Calculated properties

According to RPBE, an unsaturated bond on three-coordinate Si (nearest neighbors Ge, O and Si) near the boundary between SiO2 and the (001) face of Si0.5Ge0.5 strained to the lattice parameter of Si (0.7 Å into the Si0.5Ge0.5 from interface 2, total charge 0, reaction: Si-H + H′2 → Si-H′ + HH′) (remark: one path at one site in one model; the same calculation in HSE06 missed its lab check) has an energy of the transition state relative to the neutral passivated site alone and H2 in the gas of 2.50 eV.